An inhibitor layer of trimethoxy(propyl)silane (bound by Si(nPr)(OMe)3 + H* → SiC5H13O2* + CH4O) on β-Si3N4(0001) with 6.0 OH and 6.0 NH per nm² (1.50 nm² cell, 0.7 molecules per nm²) was studied in r2SCAN+rVV10 (remark: the slab has a lower form; this layer may not form), where its mean Si-O bond length to the surface equals 1.63 Å, its average Bader charge on each molecule's largest adsorbed fragment equals 0.88 e and its shift in the slab cell's dipole moment on inhibitor coverage, relative to the uninhibited surface (positive end towards vacuum counted as positive) equals 0.75 e Å.
Within r2SCAN+rVV10, an inhibitor layer of dichlorodimethylsilane (bound by SiMe2Cl2 + H* → SiC2H6Cl* + HCl) on OH-terminated amorphous Al2O3 (7.2 OH nm⁻²) (1.11 nm² cell, 0.9 molecules per nm²) (remark: one patch of a glass that a learned potential made; the slab has a lower form) is found to have a mean Si-O bond length to the surface of 1.60 Å, an average Bader charge on each molecule's largest adsorbed fragment of 0.83 e and a shift in the slab cell's dipole moment on inhibitor coverage, relative to the uninhibited surface (positive end towards vacuum counted as positive) of -0.13 e Å.
Within r2SCAN+rVV10, a full inhibitor layer of (dimethylamino)trimethylsilane (bound by SiMe3(NMe2) + H* → SiC3H9* + C2H7N) on amorphous Si2N2O surface model with NH2, OH and NH groups at respective areal densities of 1.7, 3.4 and 3.4 nm⁻² (1.18 nm² cell, 2.5 molecules per nm²) (remark: one patch of a glass that a learned potential made; the slab has a lower form) is found to have a mean Si-O bond length to the surface of 1.66 Å, an average Bader charge on each molecule's largest adsorbed fragment of 0.85 e and a shift in the slab cell's dipole moment on inhibitor coverage, relative to the uninhibited surface (positive end towards vacuum counted as positive) of 0.39 e Å.